* V2AlC in P63/mmc, Ag on V's site: r²SCAN local magnetic moment on Ag 0 μB, defect relaxation volume 6.9 Å^3, shortest Ag-C interatomic distance 2.35 angstrom, shortest Ag-Al interatomic distance 2.53 angstrom, shortest Ag-V interatomic distance 2.92 angstrom